Computed values

alpha-CV2, at a pressure of 5 GPa; r2SCAN; longest distance from V to its first shell of neighbours 2.025 Å; change in volume -1.844 %
B19 VPt (space group Pmma), at a pressure of 10 GPa; r2SCAN; longest distance from V to its first shell of neighbours 2.748 Å; change in volume -3.482 %